bare monoclinic HfO2(-111), one impact of a neutral 25 eV Ar atom, incident at 75° from the normal, on a line that passes 1.67 Å from Hf 0.9 Å below the top and 1.94 Å from O 0.4 Å below the top, slab at 0 K by r2SCAN molecular dynamics (remark: not checked against measurements; the total energy wasn't well conserved; the error in the total energy is over a tenth of the energy lost; one trajectory, not a mean) -> kinetic energy of the scattered Ar 23.47 eV, E_f/Ei of the scattered Ar 93.9 %
GaN(0001) with three Cl for every four top Ga atoms, one impact of a neutral 25 eV Ar atom, normal incidence, impact parameter 1.42 Å to Cl (1.8 Å above the top) and 0.16 Å to Ga (0.1 Å below the top), slab at 0 K by r2SCAN molecular dynamics (remark: not checked against measurements; one trajectory, not a mean) -> kinetic energy of the scattered Ar 3.51 eV, E_f/Ei of the scattered Ar 14.0 %, final polar angle of the scattered Ar atom relative to the surface normal 12 °, total scattering angle of reflected Ar with respect to the incident beam direction 168 °
Si0.5Ge0.5(100)-(2×1), with one H on each dimer atom, one impact of a neutral 25 eV Ar atom, incident along the normal, aimed at a point 0.1 Å from the highest Si atom, on a line that passes 0.50 Å from H 1.4 Å above the top and 0.10 Å from Si at the top, slab at 0 K by r2SCAN molecular dynamics (remark: not checked against measurements; one trajectory, not a mean) -> kinetic energy of the scattered Ar 0.55 eV, E_f/Ei of the scattered Ar 2.2 %, final polar angle of the scattered Ar atom relative to the surface normal 20 °, total scattering angle of reflected Ar with respect to the incident beam direction 160 °